DFT results

formula & space group & case & method & result \\
\hline
Ti$_{10}$CdIn & C2/m & -3% uniaxial strain parallel to [100] & PBEsol+DMFT & largest screened d-shell local moment in the paramagnetic phase 0.593 μ_B; max. instantaneous d moment 1.771 μ_B; quasiparticle mass renormalization 1.349 \\
Sr$_4$As & Pm$\bar{3}$m & - & HSE06 & enthalpy of formation -0.5 eV/atom \\